DFT results

Q: What does GW (G₀W₀@HSE06) give for tetragonal Cd1 S1 [No. 136] (uniaxial [110] strain of -2.4%)?
A: The calculated band gap is 2.54 eV.
In the lab, unstrained Cd1 S1 (wurtzite, zincblende) shows a band gap of 2.42 eV (300 K, direct).

Q: What does HISS give for orthorhombic F3 K1 Li2 [No. 71] (under biaxial strain of +1.6% in the (010) plane)?
A: The calculated band gap is 10.50 eV.